Simulation summary

formula	space group	system	theory	remark	result
unpassivated TiN(100) surface	-	reaction AlCl3 → AlCl2* + Cl* (dissociative adsorption), periodic surface cell, 1.16 nm²	rev-vdW-DF2//r2SCAN+rVV10	not checked against measurements	reaction energy relative to the separated reactants -1.85 eV
L12 Al3Sc(111) / 6 atomic planes of rock-salt TiN(001) / L12 Al3Sc(111) junction	-	stack read upward, surface meshes matched 3:10:3 by count, imposed strain up to 2.3%, close-packed rows and the two electrodes each aligned	RPBE	the same calculation in r2SCAN missed its lab check; an idealized interface	adhesion work of the lower Al3Sc–TiN interface 0.83 J/m2
Cl/Si0.5Ge0.5(100)-(2×1) with two Cl per dimer, one on each atom	-	N atom (bonded to 2 C, and to Ge of the surface) of intact adsorbed pyridine, adsorbed at an areal density of 0.82/nm²	HSE06 ΔSCF on r2SCAN+rVV10 geometries	one random arrangement of the alloy; a bond of the surface opens; less sure, as electrons probably drifted into a level that the hole pulls down	N 1s core ionization energy (relative to the vacuum level of the surface with no adsorbate, calibrated using one experimental peak) 406.40 eV
hydroxylated (-111) surface of monoclinic ZrO2 with 4.5 bridging OH groups per nm²	-	surface O atom (bonded to 2 Zr, and to C of the adsorbate; 0.6 Å below the adsorbate-free surface's top heavy atom) beside intact adsorbed CF3COOH, adsorbed at an areal density of 0.75/nm²	r2SCAN on r2SCAN+rVV10 geometries	at best metastable, as a reacted form is lower; a bond of the surface opens	ground-state q_Bader(O) -1.29 e; final-state partial charge on O from Bader analysis, including the charge of the core hole -0.77 e
polar orthorhombic (Pca21) Hf0.5Zr0.5O2 with Gd on 6.25% of the cation sites, Ti on 3.12% of the cation sites and compensating vacancies on 1.56% of the O sites	-	stress-free, one quasi-random Zr15Hf14Gd2TiO63 cell, single domain, axis 1 the long one and 3 along the polarization as counted from fluorite	r2SCAN+rVV10	not checked against measurements; uncertain, as one strain is very soft; functionals disagree widely	piezoelectric coefficient d33 -1.7 pm/V
Si	#227	Ge_Si at the perfect screw dislocation, Burgers vector 1/2⟨110⟩, line along ⟨110⟩, core structure: glide set, reconstructed with a double period, one defect per 15.4 Å of line	r2SCAN	-	nearest-neighbor distance of Ge in bulk, q = 0 2.39 Å; Lowdin charge of Ge, bulk defect in charge state 0 -0.08 e; relaxation volume in the bulk, charge state 0 2.2 Å3
amorphous Ga-Zn-O with Ga:Zn = 2:1	-	Ga atom (bonded to 4 O; 3.75 Å from the defect) at an O vacancy holding two H (charge 0; as two H on metals; the missing O was bonded to 3 Ga; nearest metals Ga at 1.8 Å, Ga at 2.1 Å, Ga at 2.2 Å, Zn at 3.4 Å and Ga at 3.5 Å)	r2SCAN	such values missed their lab check; a learned potential made the glass	⁷¹Ga quadrupolar coupling constant C_Q 24.8 MHz; quadrupole asymmetry parameter η 0.85
gas-phase dissociative ionization e⁻ + SeMe(NEt2) → Se(NEt2) + CH3⁺ + 2 e⁻	-	-	PBE0-D3(BJ)//ωB97X-D3(BJ)	not checked against measurements	reaction threshold energy from thermochemistry at 0 K 12.14 eV
interstitially incorporated F close to where the SiO2 film meets the Si(001) substrate in model 2	-	1.3 Å within the Si at interface 1, 2 Si bonding partners in the +1 state and 1 Si in the -1 state, EF = VBM(Si), F2 molecule as reference	HISS	one site in one model; includes a wider rearrangement of the stack; its rebonding leaves an atom further out short of a bond; the defect moves or rebonds away from this site; its depth differs with its charge; not checked against measurements	ΔEf, charge state -1 -2.77 eV
amorphous In-Ga-O with In:Ga = 1:5	-	Ga atom (with a share of the trapped electrons; neighbours O at 1.88, 1.92 and 1.97 Å; nearest metal In at 2.64 Å; 1.49 Å from the defect) at an O vacancy (charge 0; the missing O was bonded to 1 In and 2 Ga; nearest metals In at 1.4 Å, Ga at 1.5 Å, Ga at 2.5 Å, In at 3.4 Å and Ga at 3.6 Å)	LAK ΔSCF on r2SCAN geometries	not checked against measurements; a learned potential made the glass	ΔEB(Ga 2p) with respect to the pristine-film Ga average 0.03 eV
amorphous HfAl2O5	-	reaction Al-O + H2 → Al-H + H-O of one molecule with one Al-O bond, at the bond with the lowest transition state found	r2SCAN on r2SCAN+rVV10 geometries	barely checked against measurements; a learned potential made the glass; probably about 0.2 eV too low, to judge by coupled cluster on molecules; the search is unsure in glasses with a metal	Ea (from the molecule's lowest state next to the bond) 0.19 eV
amorphous In-Ga oxide (In:Ga = 2:1)	-	O atom (bonded to 2 In and 1 Ga; 2.81 Å from the defect) at an O vacancy holding two H (charge 0; as two H on metals; the missing O was bonded to 2 In and 2 Ga; nearest metals In at 1.9 Å, Ga at 2.1 Å, In at 2.1 Å, Ga at 2.9 Å and Ga at 3.4 Å)	LAK on r2SCAN geometries	such values missed their lab check; a learned potential made the glass; includes a lasting rearrangement of the glass	¹⁷O quadrupolar coupling constant C_Q 4.44 MHz